{"compound": "BaO6PbS", "space_group": "#149", "method": "HSE06", "formation enthalpy [eV per atom]": -1.29}
{"compound": "BaRu2GeAs", "space_group": "I4mm", "method": "HSE06", "formation enthalpy [eV per atom]": -0.71}
{"compound": "AlAs4GaIn4Sb2", "space_group": "#1", "method": "r²SCAN", "formation enthalpy [eV per atom]": -0.35}
{"compound": "LaIn", "space_group": "Imma", "method": "AM05", "formation enthalpy [eV per atom]": -0.52}
{"compound": "AsBr2Ca3Cl", "space_group": "#123", "method": "PBEsol", "formation enthalpy [eV per atom]": -1.95}
{"compound": "ordered In0.2Ga0.4Al0.4Sb", "space_group": "#119", "method": "vdW-DF-C09", "remark": "doubtful: it includes the strain energy of another functional's geometry", "formation enthalpy [eV per atom]": -0.09}
{"compound": "AlLa", "space_group": "#221", "method": "GAM", "formation enthalpy [eV per atom]": -0.12}
{"compound": "Br2Cl2CsCu2Tl", "space_group": "#5", "method": "r²SCAN", "formation enthalpy [eV per atom]": -1.07}
{"compound": "ordered Cs0.5Na0.5Li2As0.5P0.5", "space_group": "#25", "method": "HSE06", "formation enthalpy [eV per atom]": -0.58}
{"compound": "GaNb", "space_group": "#63", "method": "r²SCAN-L", "formation enthalpy [eV per atom]": -0.35}
{"compound": "Ge3Al5", "space_group": "Cmmm", "method": "PET-OMAD-S (machine-learned potential)", "formation enthalpy [eV per atom]": 0.10}
{"compound": "Ti6HfV2In3", "space_group": "Cmmm", "method": "r²SCAN", "formation enthalpy [eV per atom]": -0.12}
{"compound": "ZrIrAuAl", "space_group": "F-43m", "method": "mBEEF", "formation enthalpy [eV per atom]": -0.75}
{"compound": "Sr4GeSe5", "space_group": "I4", "method": "PET-OMAD-S (machine-learned potential)", "formation enthalpy [eV per atom]": -1.68}
{"compound": "Au2RhY", "space_group": "#123", "method": "PET-OMAD-S (machine-learned potential)", "formation enthalpy [eV per atom]": -0.69}
{"compound": "CaCu4In", "space_group": "#216", "method": "LAK", "remark": "doubtful: it includes the strain energy of another functional's geometry", "formation enthalpy [eV per atom]": -0.15}
{"compound": "AlAs", "space_group": "P42/mnm", "method": "MS2", "remark": "doubtful: it includes the strain energy of another functional's geometry", "formation enthalpy [eV per atom]": -0.52, "measured": "AlAs (F-43m): formation enthalpy -27.8 kcal/mol (298 K)"}
{"compound": "CsI", "space_group": "#225", "method": "RPA@r²SCAN", "formation enthalpy [eV per atom]": -1.93, "measured": "CsI (Pm-3m): formation enthalpy -337 kJ/mol (298 K)"}
{"compound": "Ca2CdSe3", "space_group": "Immm", "method": "r²SCAN+D3(BJ)-ATM", "formation enthalpy [eV per atom]": -1.52}
{"compound": "ordered In0.8Al0.2P0.2As0.8", "space_group": "#119", "method": "PBEsol", "formation enthalpy [eV per atom]": -0.24}
{"compound": "KNa2VO4", "space_group": "I-42m", "method": "r²SCAN", "formation enthalpy [eV per atom]": -2.36}
{"compound": "K2Bi2O2SSe", "space_group": "P4mm", "method": "r²SCAN", "remark": "doubtful: it includes the strain energy of another functional's geometry", "formation enthalpy [eV per atom]": -0.89}
{"compound": "ordered Mg0.5Cd0.5Mn2Te3", "space_group": "#156", "method": "r²SCAN", "remark": "not the ground state", "formation enthalpy [eV per atom]": -0.64}
{"compound": "AgCaClS", "space_group": "#160", "method": "LDA", "formation enthalpy [eV per atom]": -1.48}
{"compound": "CsMgAuS2", "space_group": "Cmme", "method": "r²SCAN", "formation enthalpy [eV per atom]": -1.24}
{"compound": "Ag2PdSc3", "space_group": "#123", "method": "LDA", "remark": "doubtful: it includes the strain energy of another functional's geometry", "formation enthalpy [eV per atom]": -0.50}
{"compound": "Al2Ga3N4Sb", "space_group": "#160", "method": "OFR2", "formation enthalpy [eV per atom]": -0.78}
{"compound": "Zr2CuAs4", "space_group": "P-4m2", "method": "MACE-MPA-0 (machine-learned potential)", "formation enthalpy [eV per atom]": -0.70}
{"compound": "BaO6PtTe", "space_group": "#149", "method": "PBEsol", "formation enthalpy [eV per atom]": -1.49}
{"compound": "InAl2P2As", "space_group": "I-4m2", "method": "r²SCAN", "formation enthalpy [eV per atom]": -0.57}
{"compound": "ordered Y3ZnAl1.5In0.5", "space_group": "#107", "method": "r²SCAN", "formation enthalpy [eV per atom]": -0.48}
{"compound": "Hf2S3Te3V", "space_group": "#156", "method": "r²SCAN+rVV10", "formation enthalpy [eV per atom]": -1.17}